DFT results

Within r2SCAN+rVV10, Pr4SnBi2 [I-42d] (remark: 4f moments left out; the magnetic order is undecided) is found to have a maximum local moment m_max of 0.20 μ_B, a magnetic polarization J of 0.09 T, a modulus of the electron spin polarization P(EF) of 35 % and an E(lowest non-FM order) − E(FM) of 3 meV per magnetic atom.
Cu3Au-type NiPt3 was studied in r2SCAN, where its maximum local moment m_max equals 1.09 μ_B, its magnetic polarization J equals 0.00 T, its modulus of the electron spin polarization P(EF) equals 0.00 % and its E(lowest non-FM order) − E(FM) equals -23 meV per magnetic atom.
Within r2SCAN, Ni6H [P-3m1] is found to have a maximum local moment m_max of 0.86 μ_B, a magnetic polarization J of 0.68 T, a modulus of the electron spin polarization P(EF) of 74 % and an E(lowest non-FM order) − E(FM) of 41 meV per magnetic atom.
MgCo2Tc2O8 [Imm2] was studied in r2SCAN+U, where its maximum local moment m_max equals 1.22 μ_B, its magnetic polarization J equals 0.00 T and its E(lowest non-FM order) − E(FM) equals -53 meV per magnetic atom.